Simulation summary

Within PBEsol+D3(BJ), CsIO₄ (F4̄3m) is found to have an electron band mass of 0.54 m_0.
Within HSE06, Br₈HfTh (I4̄m2) (constrained to the HfThCl₈ lattice) (remark: without LO-TO splitting) is found to have a highest optical phonon frequency at Γ of 276 cm-1.
AsBr₆CsLi₂ (R3̄) was studied in HSE06, where its calculated band gap equals 3.9 eV.
Within PBEsol, MoAl3Cu2 (P4/mmm) (remark: without LO-TO splitting) is found to have a highest optical phonon frequency at Γ of 310 cm-1.